Calculated properties

Q: What does DFT (r2SCAN) give for W₃P (I4̄2m)?
A: The formation enthalpy is -0.1 eV/atom.